First-principles data

| Compound | Space group | System | Theory | Result |
|---|---|---|---|---|
| SnBeS2 | R-3m | at 1.5 GPa | DFT-r2SCAN | cell parameter a 3.561 Å; cell length c 19.22 Å; crystallographic density D_x 4.528 g/cm³; average nearest-neighbour interatomic distance 2.505 Å |
| NbMo2O6 | P42/mnm | - | DFT-r2SCAN | cell parameter a 4.902 Å; cell length c 8.539 Å; crystallographic density D_x 6.163 g/cm³; average nearest-neighbour interatomic distance 1.978 Å |
| Sr2NiI | No. 11 | - | DFT-PBEsol | cell parameter a 6.554 Å; unit-cell edge length b 4.220 Å; cell length c 9.305 Å; crystallographic density D_x 4.732 g/cm³; average nearest-neighbour interatomic distance 2.951 Å; angle β between the conventional lattice vectors a and c 100.2 ° |
| LiCa2RuO6 | No. 87 | - | DFT-r2SCAN | cell parameter a 5.275 Å; cell length c 7.896 Å; crystallographic density D_x 4.296 g/cm³; average nearest-neighbour interatomic distance 1.991 Å; shortest Ca nearest-neighbour distance 2.399 Å; distance from calcium to the furthest atom in its first coordination sphere 2.638 Å |